When a (010)-cut slab of MgCaSi (~9 Å thick) is calculated with PBEsol, the ionisation energy is 3.4 eV.